Calculated properties

According to GGA-PBEsol, a Be_{Ga} center (site 1 of 2) in orthorhombic In₂Ga₃As₅ [F222] (1 in 9) has an a-axis length of 5.775 Å, a lattice constant b of 5.764 Å, a c of 29.19 Å, a mean distance between the dopant and its 4 nearest neighbours of 2.284 Å and a ΔV_atom/V_atom of -2.034 %.

At the GGA-PBEsol level, trigonal Pd₂Ge [P31m] shows an a-axis length of 6.719 Å and a c of 3.384 Å.